First-principles data

Within DFT (PBEsol), Ca4MgZnO6 [C2/m] is found to have a total (electronic + ionic) dielectric constant of 18.6. Within DFT (PBEsol), CaZn2PBr3 [Pm] (remark: without LO-TO splitting) is found to have a highest-frequency Γ mode without LO–TO splitting of 367 cm-1. Cs2ScCl5 [P4/mmm] was studied in SCAN+rVV10 (remark: doubtful), where its conduction-band effective mass equals 2.56 m_e. Within r2SCAN meta-GGA, InGa5B2P8 [R3m] is found to have a mean atomic volume of 18.7 A^3/atom. Pt2Cu2AsPS4 [Cm] (under 8 GPa) was studied in HSE06 hybrid DFT, where its theoretical band gap equals 0.73 eV. WFeIrRh [I-4m2] was studied in r2SCAN meta-GGA, where its theoretical band gap equals 0.00 eV. V3N [P6_322] was studied in r2SCAN meta-GGA, where its frequency of the lowest Γ-point optical mode (negative values denote imaginary frequencies) equals 69.75 cm-1. Within r2SCAN meta-GGA, SrCaIr4Ge4 [Cmmm] is found to have a density of states within about 0.4 eV of the Fermi energy of 0.269 states/eV per atom, a maximum zone-centre phonon frequency ω_max of the modelled cell of 261.0 cm-1 and an energy of mixing ΔE_mix (reference states: SrIr2Ge2 and CaIr2Ge2, both in space group I4/mmm) of 4.247 meV/atom.